DFT results

## monoclinic Ru5Rh [C2/m]
DFT-PBEsol results
average DOS within approximately ±0.4 eV of the Fermi level: 0.869 states/eV per atom

## cubic VAu3 [Pm-3m]
SOGGA results
bulk modulus: 171 GPa

## hexagonal FeCoSi [P63/mmc]
DFT-r2SCAN results
remark: doubtful
mean atomic volume: 11.2 Å³ per atom

## orthorhombic CdCu3S3Se [Pmm2]
TASK results
average DOS within approximately ±0.2 eV of the Fermi level: 0.722 states/eV per atom

## trigonal Hg5PbS3Se3 [P3m1]
DFT-r2SCAN results
mean atomic volume: 29.2 Å³ per atom

## MnFe2Sn [P4/mmm]
BLYP results
remark: doubtful: it includes the strain energy of another functional's geometry
formation energy per atom: 0.37 eV atom⁻¹

## TiNi3 [Fm-3m]
DFT (LDA) results
average DOS within approximately ±0.2 eV of the Fermi level: 0.787 states/eV per atom
mean Fermi velocity ⟨vF⟩: 2.699 10⁵ m/s

## orthorhombic MnAu2Ga [Pmmm]
MACE-MPA-0 (machine-learned potential) results
remark: doubtful: it relaxed to a cell whose proportions differ from the given one's by over 8%
Hill-averaged shear modulus GH: 17.63 GPa
aggregate Young's modulus Y (VRH): 49.86 GPa
Poisson's ratio (Hill): 0.414
polycrystalline longitudinal sound velocity: 3.077 km s⁻¹
vt (polycrystal): 1.178 km s⁻¹
Debye temperature ΘD from the average sound velocity: 154.9 K